Simulation summary

| Formula | Symmetry | System | Theory | Remark | Surface formation energy [J/m²] |
|---|---|---|---|---|---|
| YNi2Sb2 | P4/nmm | (100)-oriented surface, 8.7 Å film | r2SCAN meta-GGA | - | 0.8 |
| Cu2AsSe2S | Cmc21 | (010)-oriented surface, 7.3 Å film | DFT (PBEsol) | - | 0.2 |
| RuNbO4 | I41md | (110) surface, 9.6 Å film | DFT (PBEsol) | doubtful | 1.4 |
| L12 Pd3Ag | - | (111)-oriented surface, 11.3 Å film | rVV10 | doubtful: it includes the strain energy of another functional's geometry | 1.4 |